orthorhombic YAsSe (010) surface (Pnma), 7.7 Å thick layer; HSE12s; electron affinity: 4.68 eV
monoclinic Hf2ZrTiSe8 (C2/m), 2D form, 3-layer; HLE17; electron affinity: 6.62 eV
orthorhombic silver selenide (010) surface (Pnma), 7.2 Å thick layer; r²SCAN+D3(BJ)-ATM; electron affinity: 4.82 eV
orthorhombic CsUAgSe3 (110) surface (Cmcm), 4.0 Å thick layer; DFT (PBEsol); electron affinity: 3.32 eV
monoclinic Mg3Zn3S5Se (010) surface (Cm), 11.8 Å thick layer; HSE12; electron affinity: 2.91 eV
orthorhombic CsPb2Cl5 (100) surface (Immm), 6.5 Å thick layer; DFT (PBEsol); electron affinity: 3.09 eV
Lu2ZrO5, (001) surface slab, ≈11-Å-thick layer with the outermost Lu substituted by Sc, indices in the ordered crystal's lattice basis; MS1; electron affinity: 1.37 eV
MgSb2F8, neutral F vacancy defect (site 3 of 3) in a sheet, 33-atom simulation cell; DFT (PBEsol) (remark: doubtful); electron affinity: 4.00 eV
InAl4P2As3 (Cm), (010) surface, 4.0 Å film; DFT (r2SCAN); electron affinity: 3.59 eV
half-Heusler TiNiGe (F-43m), (110) surface, 7.9 Å film; DFT (r2SCAN); electron affinity: 4.05 eV
orthorhombic Ag2SnSe3 (010) surface (Fdd2), 12.8 Å thick layer; DFT (LDA); electron affinity: 4.98 eV
Tl2ZrBr6, (001) surface slab, ≈12-Å-thick layer with the outermost Br substituted by I, indices in the ordered crystal's lattice basis; hybrid DFT (HSE06); electron affinity: 3.62 eV
HfZrS2Te2, 2D form; HISS; electron affinity: 5.00 eV
In6Ga2TeSe7, Hg replacing In (site 3 of 6) in a sheet, 1 out of 12; DFT (r2SCAN); electron affinity: 5.66 eV
rhombohedral BiSbTe3 (R3m), 2D form, 1L; rev-vdW-DF2; electron affinity: 4.50 eV
NaPdO6I (P312), (11-20) surface, 7.7 Å film; DFT (r2SCAN); electron affinity: 6.44 eV
hexagonal FrMnBr3 (10-10) surface (P63/mmc), 19.8 Å thick layer; hybrid DFT (HSE06) (remark: not the ground state); electron affinity: 1.88 eV
trigonal Zr3S5Te (P31m), 2D form, 1L; rVV10; electron affinity: 5.21 eV
monoclinic In2PSb (010) surface (Cm), 8.8 Å thick layer; HISS+SOC; electron affinity: 3.67 eV
tetragonal KAg2VO4 (100) surface (I-42m), 11.6 Å thick layer; HISS; electron affinity: 3.31 eV
orthorhombic CdZn4S5 (010) surface (Imm2), 9.6 Å thick layer; DFT (PBEsol); electron affinity: 3.86 eV
In4P3Sb, (11-20) surface slab, thickness ≈ 11 Å, indexed as {110} in the underlying cubic cell, Bi substituted for the outermost Sb; DFT (PBEsol); electron affinity: 4.03 eV
tetragonal Tl2CdGeS4 (100) surface (I-42m), 7.7 Å thick layer; DFT (PBEsol); electron affinity: 4.79 eV
Al2B4N5P (R3), sheet, 2 layers; TASK (remark: doubtful); electron affinity: 3.65 eV